MnCo3Al2Ga2 (P4/mmm), P4/mmm order with 8% unlike pairs / PBEsol+DMFT / largest lasting moment of a d shell in the paramagnet 2.168 μB / largest instantaneous moment of a d shell 2.717 μB
TaTi₃Bi₂P₂ (P3m1) / PET-MAD-S 1.6 (machine-learned potential) / formation energy -0.71 eV per atom
NiCuCl6 (R-3) / r2SCAN-L (remark: doubtful: it includes the strain energy of another functional's geometry) / formation energy -0.52 eV per atom
Sc₅SnS₄ (I4/m) / PET-OMat-S (machine-learned potential) (remark: without LO-TO splitting) / highest zone-center phonon 321 cm⁻¹
NiAl₄ (I4/m) / DFT-HSE06 / volume 14.5 Å³ per atom
Na₃BrI₂ (Cc), P1 ordering, 56% unlike pairs / MACE-MPA-0 (machine-learned potential) / shear modulus (Hill average) 1.40 GPa / Young's modulus (Hill average) 4.04 GPa / highest zone-centre vibration of the computed cell 164.2 cm⁻¹ / energy relative to the Imm2 order -0.569 meV/atom / Poisson's ratio (Hill average) 0.445 / longitudinal speed of sound in a polycrystal 2.321 km/s
AgCoCl₃ (Cmc2₁) / r2SCAN+D3(BJ) / volume 23.4 Å³ per atom
CsScS₂ (P6₃/mmc) / WC / electron effective mass 0.54 electron masses
YSi₂ (yttrium disilicide) (Cmcm) / DFT-HSE06 / theoretical band gap 0.00 eV; vs measured: YSi2 (phase not stated): band gap 0 eV (metallic, no gap)
Hf₄TiPt₃ (Cmmm) / DFT-PBEsol / formation energy -0.75 eV per atom
IrRh₃Al₁₂ (Imm2), shear strain of +5.4% between the [100] and [001] directions / SCAN / density of states within about 0.4 eV of the Fermi level 0.213 states/eV per atom
SiO₂ (silica) (Cc), biaxially strained by +1.5% in the (001) plane / DFT-HSE06 (remark: doubtful) / hole mass (harmonic mean over directions) 2.425 m_e
Sc₄Co₂NiZn (R3̄m), uniaxial strain ε = +1.5% along [11̄00] / MACE-MPA-0 (machine-learned potential) / volume 16.2 Å³ per atom
InB₃N₂P₂, freestanding sheet / DFT-HSE06 / theoretical band gap 1.81 eV
Ag₂Cu₂Zn (R3̄m), at the lattice parameters of Pt₂Cu₂Zn / DFT-PBEsol / density of states within about 0.2 eV of the Fermi level 0.267 states/eV per atom
Ti₄CdC₃ (P6₃/mmc) / DFT-r2SCAN / volume 12.6 Å³ per atom